DFT results

According to PW6B95-D3(BJ)//ωB97X-D3(BJ), the gas-phase abstraction GeCl4 + H → GeCl3 + HCl has a reaction enthalpy at 298 K of -55.9 kJ/mol. According to PBE0-D3(BJ) on r2SCAN+rVV10 geometries, the reaction Si-OH + HF → Si-F + H2O of one molecule with one Si-OH bond in SiO₂ (amorphous, Si:OH = 6:1, model formula Si₃₆O₇₅H₆) (at one typical 1.61 Å bond of the attacked SiO4 unit, leaving O attached to 1 H and 1 Si, its other bond at 119° to this one) (remark: the glass is a bond-switching model; a higher saddle may lie on the way) has a calculated gap of the cell at Γ (at the transition state) of 8.06 eV. According to LAK with a full core hole on r2SCAN geometries, an O atom (neighbours Ga at 1.83 Å (which has 4 O), Zn at 1.96 Å (4 O), In at 2.19 Å (6 O), In at 2.40 Å (6 O)) in amorphous multicomponent oxide with In, Ga and Zn cations in a mole ratio of 5:1:3 (sample 1, generated by quenching, no defect introduced, smeared by 1 eV, energy axis anchored to the peak position measured for ZnO) (remark: such values missed their lab check; a learned potential made the glass) has an onset of the O K-edge absorption (where the cross-section reaches 0.25 Mb) of 532.47 eV, a centroid of the O K-edge absorption (over 528 to 548 eV) of 538.56 eV, a peak energy of the O K-edge absorption (1st of 4 peaks) of 534.0 eV, a peak energy of the O K-edge absorption (2nd of 4 peaks) of 536.6 eV, a peak energy of the O K-edge absorption (3rd of 4 peaks) of 539.6 eV and a peak energy of the O K-edge absorption (4th of 4 peaks) of 546.6 eV. At the r2SCAN+rVV10 level, t-phase HfO₂ (space group P42/nmc) with 6.25 cation% Ti (εxx = εyy = -3% referred to the polar phase's (001) plane, this phase's own lowest-energy orientation, one SQS realization, Hf₃₀Ti₂O₆₄) (remark: not checked against measurements; the tetragonal cell is distorted, and is tetragonal only on average) shows a shortest edge of the pseudocubic cell of 4.849 Å, a middle edge of the pseudocubic cell of 5.065 Å and a longest edge of the pseudocubic cell of 5.278 Å. At the r2SCAN+rVV10//rev-vdW-DF2 level, Rh(C₂H₄)₂–acac bond cleavage in Rh(C₂H₄)₂(acac)*, leaving Rh(C₂H₄)₂* and acac*, on Rh(211) (acac: acetylacetonate) (remark: this method puts whole depositions too far uphill; a pose with a barely broken bond is lower; the slab's lower magnetic state isn't used) shows a reaction energy (each species adsorbed separately) of -1.46 eV. According to r2SCAN on r2SCAN+rVV10 geometries, one CH4 molecule in densified form of amorphous SiO₂ (at the migration bottleneck of one glass model, inside a ring with 7 Si and 7 O members, centred 1.84 Å from the nearest atom before gas insertion, tightest contact 1.82 Å from guest H to host O) (remark: not checked against measurements; the glass is a bond-switching model) has a barrier to permeation (highest point of the easiest path through the glass, relative to the free gas) of 3.25 eV and a barrier to diffusion (highest point of the easiest path through the glass, relative to the lowest site) of 2.89 eV. According to PBE0-D3(BJ)//ωB97X-D3(BJ), the reaction Ta(CF₃)Cl₄(g) → Ta(CF₃)Cl₃(g) + Cl(g) (remark: not checked against measurements) has a bond dissociation energy at 0 K of 3.72 eV. According to r2SCAN meta-GGA, Ge in Fd-3m (in shear on (110) along [001], other stresses relaxed) has a true shear stress (at 1.4% shear strain) of 0.93 GPa, a true shear stress (at 3.5% shear strain) of 2.32 GPa, a true shear stress (at 7% shear strain) of 4.56 GPa, a true shear stress (at 10.5% shear strain) of 6.64 GPa, a true shear stress (at 14% shear strain) of 8.52 GPa and a true shear stress (at 17.5% shear strain) of 10.3 GPa. According to r2SCAN+rVV10, a single Mo atom adsorbed on a pseudomorphic Zn bilayer on Cu(111) (remark: this method missed its lab check on metal adatoms; probably depends on the cell's size; functionals disagree on its spin; the added element's arrangement is assumed; one such structure, met by chance) has an adsorption energy from the free atom, once it has entered or rearranged the surface of -2.012 eV. At the PBE0-D3(BJ)//ωB97X-D3(BJ) level, gaseous AsI2⁻ (singlet, anion of: arsenic diiodide) (remark: a ground state's spin is unsure) shows an electronic energy of the triplet relative to the singlet of -0.03 eV. According to transition-state theory on optB88-vdW//r2SCAN+rVV10, the reaction EtOH → C2H5O* + H* (by C-H scission, with further changes of bonds; EtOH = ethanol) on bare TiSi₂ (C54) (001) (lateral cell area 1.57 nm², under 10 Pa of gas) (remark: r2SCAN+rVV10 missed its lab check on sticking probabilities; the slab has a lower form; with estimated vibrations) has a log10 of the rate constant of the reaction from the adsorbed state in s⁻¹ (250 °C) of 1.5. According to r2SCAN+rVV10//rev-vdW-DF2, the reaction Al(CH3)Cl2* → AlCl2* + CH3* on Mo(321) (remark: this method puts whole depositions too far uphill) has a reaction energy (each species adsorbed separately) of -0.59 eV.